Computed values

Q: What does LAK on r2SCAN geometries give for an O atom (neighbours Ga at 1.90 Å (which has 3 O), In at 2.21 Å (6 O), In at 2.23 Å (5 O), Zn at 2.35 Å (4 O); 2.82 Å from the defect) at an O vacancy holding one H (charge 0; as H on metal; the missing O was bonded to 2 In, 1 Ga and 1 Zn; nearest metals In at 1.9 Å, In at 2.5 Å, Zn at 2.6 Å, Ga at 2.9 Å and Zn at 3.4 Å) in low-density a-InGaZnO₄ model with ρ = 4.75 g·cm⁻³ (remark: a learned potential made the glass; it may ionize in a larger cell; this form is never the stable one in HSE06)?
A: The s-orbital spin population in the atom's PAW sphere is 0.010 electrons and the l = 1 projected spin population in the atom's PAW augmentation sphere is 0.060 electrons.

Task: estimate the DFT-r2SCAN result for an O atom (neighbours Ga at 1.82 Å (which has 4 O), Zn at 1.90 Å (4 O), Zn at 1.92 Å (4 O); 2.69 Å from the defect) at an O vacancy holding two H (charge +1; as two H on metals; the missing O was bonded to 2 Ga and 1 Zn; nearest metals Ga at 1.8 Å, Ga at 2.2 Å, Zn at 2.3 Å, Ga at 2.9 Å and Ga at 3.2 Å) in non-crystalline Ga-Zn oxide of metal composition Ga:Zn = 5:1 (remark: a learned potential made the glass; the structure isn't a minimum in HSE06; this form is never the stable one in HSE06).
Answer: s-orbital spin population in the atom's PAW sphere 0.003 electrons and l = 1 projected spin population in the atom's PAW augmentation sphere 0.055 electrons